First-principles data

| Compound | System | Theory | Remark | Mean bond length ⟨r⟩ of the stretching bonds [Å] |
|---|---|---|---|---|
| α-cristobalite SiO2(101) with 4.9 single silanols per nm² | band of the antisymmetric Ru-C stretch of CH bonded to two C and Ru (one mode per cell) at the reacting site after the step O-H* + Ru(EtCp)(dmpd) → O-Ru(EtCp)* + Hdmpd (dmpd = 2,4-dimethylpentadienyl), 1.6 nm² cell | PBEsol | the product may have lower forms | 2.084 |